First-principles data

r²SCAN predicts that AcO6UY [P-31c] has an electron density-of-states effective mass of 50 m₀, an effective density of states for electrons at T = 300 K of 8.8e+21 cm⁻³, an E_CB2 − E_CB1 of 0.00 eV, a hole effective mass m_p* of 3.7 m₀, a hole DOS mass m_dh of 4.6 m₀ and a N_v at 300 K of 2.4e+20 cm⁻³.
r²SCAN predicts that ZrRe2 [P63/mmc] has a rigidity modulus of 70.8 GPa, a Young's modulus (Y) of 195 GPa, a ν of 0.38, a ρ of 14.8 g/cm3, a bulk modulus B of 267 GPa and a universal anisotropic index of 0.20.
r2SCAN+rVV10 gives Pb2PuTe6Tl3 [C2/m] a density of states at the Fermi level with spin-orbit coupling of 0.51 per eV per atom.
r²SCAN gives ScCu2As2 [P-3m1] a ΔE_f of -0.6 eV per atom.
r2SCAN+rVV10 predicts that SbCl2F5 [P-1] has an effective mass of holes in a direction inclined at 26° to [10−1] of 21 m₀ and an effective mass of holes in a direction inclined at 2° to [101] of 28 m₀.
r²SCAN gives Al3FeMn2 [P4/mmm] an elastic stiffness C11 of 261 GPa, an elastic stiffness C12 of 13.2 GPa, an elastic stiffness C13 of 96.8 GPa, an elastic stiffness C33 of 146 GPa, an elastic stiffness C44 of 120 GPa and an elastic stiffness C66 of 64.8 GPa.
r²SCAN gives Si4Ta3Y2 [P21/c] an Y 4d contribution to N(E_F) in states per eV per Y atom of 0.48, a Ta 5d contribution to N(E_F) in states per eV per Ta atom of 0.69 and a Si 3p contribution to N(E_F) in states per eV per Si atom of 0.11.
r2SCAN + spin-orbit coupling gives C2CrFeLa [I-4m2] a magnetocrystalline anisotropy constant of 1.04 MJ/m³, a magnetic anisotropy energy (MAE) of 0.21 meV per magnetic atom, a μ₀H_K of 5.4 T, a magnetic hardness parameter of 2.34, a theoretical (BH)_max of 48 kJ/m³ and a spin magnetization μ₀M of 0.49 T.